With r2SCAN+rVV10, we obtain for an Ir_In center in In3AlAs4 [P-43m] (an ordered alloy) a minimum Ir–As interatomic distance in charge state +2 of 2.38 angstrom, an Ir displacement from the ideal lattice site, charge state +2 of 0.02 angstrom, a minimum Ir–As interatomic distance in charge state +1 of 2.40 angstrom and an Ir displacement from the ideal lattice site, charge state +1 of 0.03 angstrom.